{"formula": "Y3Ru2Hg", "sg": "P4/mmm", "xc": "r²SCAN", "B_0 [GPa]": 94}
{"formula": "Na4MgSi2Se6", "sg": "C2", "xc": "r²SCAN", "temperature derivative of the energy gap near 300 K at constant lattice parameters, from r2SCAN lattice dynamics [meV/K]": -1.080}